Calculated properties

| Compound | Symmetry | Case | Functional | Remark | Result |
|---|---|---|---|---|---|
| KVHFI2 | Pmmm | - | SevenNet-0 (machine-learned potential) | without LO-TO splitting | highest optical phonon frequency at Γ 1445 cm-1 |
| Hf2ZrNi4Si4 | Immm | - | vdW-DF3-opt2 | - | DOS within ~0.4 eV of E_F 0.378 states/eV per atom |
| Pt2Pd3Cu | P4/mmm | -0.8% uniaxial strain along [100] | r²SCAN | - | DOS within ~0.2 eV of E_F 1.435 states/eV per atom; E_strain 0.543 meV atom⁻¹; applied uniaxial stress (σ > 0 for tension) -1.515 GPa |
| Cr4AgZnO8 | F-43m | - | HSE06 | - | DOS within ~0.4 eV of E_F 0.236 states/eV per atom; spin polarization ratio near the Fermi energy 99.69 % |
| CsHgN3O6 | R3 | biaxially strained by -1.5% in the (0001) plane | PBEsol+D3(BJ) | doubtful | harmonic average of the effective mass of holes over crystal directions 1.254 m₀ |
| HfTi2Fe3Co3Ga3 | Imm2 | - | HISS | - | theoretical band gap 1.4 eV |
| Ag2GeS3 | Cc | biaxially strained by +3% in the (001) plane | r²SCAN | - | effective mass of electrons 0.17 m₀ |
| HfSn2SSe5 | P3m1 | [1-100] axis strained uniaxially by -1.5% | HSE06+D3 | - | effective mass of electrons 0.40 m₀ |
| Ti2FeCu9 | P4/mmm | - | PET-OMat-S (machine-learned potential) | without LO-TO splitting | highest optical phonon frequency at Γ 233 cm-1 |
| V3Ag2 | I4/mmm | constrained to the Ti3Ag2 lattice | r²SCAN | - | DOS within ~0.2 eV of E_F 0.884 states/eV per atom; polycrystalline shear modulus in the Voigt-Reuss-Hill approximation 31.00 GPa; E_Hill 78.59 GPa; elastic stiffness constant C11 121.4 GPa; elastic stiffness constant C12 29.62 GPa; elastic stiffness constant C13 40.52 GPa |
| C4H9N | P2_1/c | under +4.5% shear between [100] and [010] | LDA | doubtful: the cell may not be fully relaxed | theoretical band gap 3.8 eV |
| BaCuTeO6 | P-31m | - | GGA-PBEsol | - | DOS within ~0.4 eV of E_F 0.440 states/eV per atom; E − E(P312 ordering) 219.5 meV atom⁻¹ |
| MgCd2Cl6 | C2/m | - | r2SCAN+rVV10 | - | average of the 6 shortest interatomic distances from the Cd site 2.629 Å |
| CaTa2O6 | P4/mmm | constrained to the SrTa2O6 lattice | HSE06+BSE | - | binding energy E_b of the lowest-energy direct exciton 0.437 eV; optical gap (lowest bright exciton) 3.743 eV; refractive index at 589 nm including excitonic effects 2.285 |
| Zr2MoC2 | P4/mbm | - | GGA-PBEsol | - | mean atomic volume 13 Å3/atom |
| Y2MnZrS6 | R3 | biaxially strained by +0.8% in the (10-10) plane | HSE06 | - | mean atomic volume 23 Å3/atom |